ωB97M(2)//PBE0-D3(BJ) predicts that the gas-phase reaction ScCp2(SiMe3) → ScCp2 + SiMe3 (remark: not checked against measurements) has a BDE at 298 K of 231.9 kJ mol⁻¹.

CCSD(T)//PBE0-D3(BJ) predicts that the gas-phase reaction LaF3 → LaF2 + F (remark: not checked against measurements) has a BDE at 298 K of 640.9 kJ mol⁻¹.

ωB97M(2)//PBE0-D3(BJ) predicts that the gas-phase reaction As(OSiMe3)3 → As(OSiMe3)2 + OSiMe3 (remark: not checked against measurements) has a BDE at 298 K of 406.7 kJ mol⁻¹.

r²SCAN-D4//PBE0-D3(BJ) predicts that the gas-phase reaction Sn(vinyl)Cl3 → SnCl3 + vinyl (remark: not checked against measurements) has a BDE at 298 K of 277.3 kJ mol⁻¹.